DFT results

RuOsNa2F12 in C2, no. 5
functional: DFT-HSE06
theoretical band gap: 2.8 eV

SrTe2 (1 0 0) surface in I4/mcm, no. 140, slab thickness = 10.4 Å
functional: PBEsol+D3
electron affinity: 3.8 eV

CoLaC in P42/mmc, no. 131, neutral C interstitial (C_{i}), 24-atom simulation cell, with respect to the elemental phases
functional: DFT-PBEsol
formation energy: 0.3 eV

diindium pentatelluride(II)
functional: vdW-DF-cx
electron effective mass: 0.15 m_e

potassium hexafluorophosphate (11-20) surface in R-3, no. 148, slab thickness = 7.3 Å
functional: HSE12s
theoretical band gap: 10.4 eV

Cu2Au3 in Fmmm, no. 69
functional: DFT-r2SCAN
density: 15.74 g/cm³
mean distance to the nearest neighbour: 2.679 Å
mean distance from Au to its 12 nearest neighbours: 2.810 Å

NiPd2SiGe3 in Cm, no. 8
functional: DFT-PBEsol
volume: 16 Å³/atom

Y2TeS in P63/mmc, no. 194, N replacing S (N_{S}), site fraction 1/8
functional: DFT-PBEsol
substitution energy: 1.3 eV

Ir2SrAs2 (1 0 0) surface in I4/mmm, no. 139, slab thickness = 8.1 Å
functional: DFT-r2SCAN
surface energy: 0.9 J/m2

Zn6S2Se3Te in Cm, no. 8, neutral missing Zn atom (v_{Zn}) (site 6 of 6), cell size N_atoms = 36
functional: DFT-HSE06
remark: doubtful: the run may have ended in a false, metastable or unconverged electronic or spin state
theoretical gap between filled and empty levels: 0.000 eV

Ga5AgMg4 in P4/mmm, no. 123
functional: DFT-PBEsol
remark: doubtful
density of states within about 0.2 eV of the Fermi level: 0.321 states/eV per atom

InGeTe2 (11-20) surface in R-3m, no. 166, slab thickness = 6.4 Å
functional: DFT (LDA)
work function: 4.8 eV

BiZrSc in I4/mmm, no. 139, neutral Bi interstitial (Bi_{i}), 30-atom simulation cell, with respect to the elemental phases
functional: r2SCAN+SOC
formation energy: 2.7 eV

AlFe2 (1 0 0) surface in I4/mmm, no. 139, slab thickness = 5.7 Å
functional: PBEsol+DMFT
largest lasting moment of a d shell in the paramagnet: 2.603 μB
largest instantaneous moment of a d shell: 2.767 μB

V3TaTe8 in P-6m2, no. 187, neutral missing Te atom (Va_{Te}) (site 2 of 4), cell size N_atoms = 36
functional: rVV10
density of states within about 0.4 eV of the Fermi level: 0.608 states/eV per atom
spin polarisation near the Fermi level: -8.47 %
net spin moment of the cell: 8.073 μB
largest spin moment on one atom: 1.015 μB

VNi2Ga in P63/mmc, neutral Ga vacancy, 32-atom cell, from the pure elements
functional: BEEF-vdW
remark: doubtful: it includes the strain energy of another functional's geometry
formation energy: 2.1 eV

Pt7SrBa2B2 in C2/m, no. 12, neutral missing B atom (v_{B}), 36-atom simulation cell, with respect to the elemental phases
functional: r2SCAN+rVV10
remark: doubtful: it includes the strain energy of another functional's geometry
formation energy: 1.4 eV

Ga4TeSe3 in Pmn21
functional: TM
theoretical widest gap near the Fermi level: 0.569 eV
theoretical gap between filled and empty levels: 0.569 eV

MoY3O6 in R-3, no. 148, vanadium replacing Mo (site 2 of 2), site fraction 1/4
functional: DFT-r2SCAN
lattice constant a: 9.435 Å
lattice constant c: 10.90 Å
mean distance from the doped site to its 6 nearest neighbours: 2.081 Å
change in volume per atom: -0.899 %

Al3Ga3N4P2 in P-4m2, no. 115, neutral Al antisite on the P site (Al_{P}), cell size N_atoms = 48
functional: DFT-PBEsol
remark: doubtful: the moment doesn't fit the electron count, so bands are partly filled on this k-mesh
theoretical gap between filled and empty levels: 0.000 eV

Hg2Ca (11-20) surface in P6/mmm, no. 191, slab thickness = 7.3 Å
functional: DFT-r2SCAN
mean distance to the nearest neighbour: 3.055 Å
distance between the film's outermost nuclei: 5.392 Å
shortest distance between two atoms: 2.937 Å

IrV8 (1 0 0) surface in I4/mmm, no. 139, slab thickness = 17.8 Å
functional: DFT-HSE06
work function: 3.8 eV

Ca2TeCl2 in P-3m1, no. 164
functional: vdW-DF3-opt2
electron effective mass: 0.53 m_e

TiCoNiZn in I-4m2, (100) surface, 7.7 Å film
functional: DFT-HSE06
theoretical band gap: 0.0 eV

InTi3Mg2 in Amm2, no. 38
functional: TASK
theoretical band gap: 0.0 eV

CoFe2Mn2 in Fmmm, no. 69
functional: DFT-r2SCAN
remark: doubtful: it relaxed to a cell whose proportions differ from the given one's by over 8%
volume: 13 Å³/atom

Fe2MoV in P4/mmm, no. 123
functional: DFT-r2SCAN
formation energy: 0.2 eV/atom

PbFAt in P4/nmm, no. 129
functional: PET-MAD-S 1.6 (machine-learned potential)
remark: doubtful: it includes the strain energy of another functional's geometry
formation energy: -1.7 eV/atom

InAg2Au3 (11-20) surface in P-6m2, no. 187, slab thickness = 4.4 Å
functional: DFT-PBEsol
surface energy: 1.0 J/m2

ilmenite-type ZnSiO3 in R-3, Sb substituting for Zn, 1 in 8
functional: PET-MAD-S 1.6 (machine-learned potential)
substitution energy: 3.9 eV

RuNb2Si2 in C2/m, no. 12, neutral missing Si atom (v_{Si}), 30-atom simulation cell, with respect to the elemental phases
functional: DFT-HSE06
remark: doubtful: it includes the strain energy of another functional's geometry
formation energy: 4.2 eV

V4InGaC2 in P-6m2, (11-20) surface, 4.4 Å film
functional: HSEsol
remark: doubtful: it includes the strain energy of another functional's geometry
surface energy: 2.4 J/m2